{"compound": "CdSnF₆ (cadmium tin fluoride)", "space_group": "R3̄", "method": "an optimally tuned hybrid (PBE-based, with a spin-orbit correction)", "calculated excess of the least direct gap over the band gap, by the optimally tuned hybrid [eV]": 0.00}